[r2SCAN + spin-orbit coupling] VMn4Ga3 (P4/mmm): net spin magnetization = 1.18 T
[r2SCAN + spin-orbit coupling] orthorhombic Ca2Fe5B4 (Fmmm): net spin magnetization = 0.36 T
[r2SCAN + spin-orbit coupling] orthorhombic EuMgF4 (Cmcm): net spin magnetization = 1.01 T
[r2SCAN + spin-orbit coupling] tetragonal TiFe2B2 (I4/mmm): net spin magnetization = 0.93 T